DFT results

FeLa2TiO6 (P21/c) was studied in SevenNet-l3i5 (machine-learned potential), where its minimum optical phonon frequency ω_min at the Γ point (imaginary modes negative) equals 74.34 1/cm. Within PBEsol, HfVCSi (Pmn21) (fixed HfTiCSi cell) is found to have a mean distance to the closest neighbouring atom of 2.193 Å and an average distance from the V site to its 6 nearest neighbors of 2.325 Å. Within HSE06, InSi2 (R-3m) (fixed InGa2 cell) is found to have a calculated E_gap of 0.00 eV. Within PET-OMAD-S (machine-learned potential), LaW2Si2C (P4/mmm) is found to have a minimum optical phonon frequency ω_min at the Γ point (imaginary modes negative) of 97.16 1/cm.